Computed values

Crystal	Case	Theory	Remark	Mean E_seg per solute atom (vs. most stable site in bulk NiAl, negative = bound) [eV]
C at the Σ75 (3 -4 0)/(2 -11 10) 52.2° asymmetric GB in CsCl-type NiAl	lowest-energy structure located, 4.88 solutes per nm²	DFT-PBEsol	not checked against measurements; the solute changed the boundary's structure; a lower structure may exist	-1.86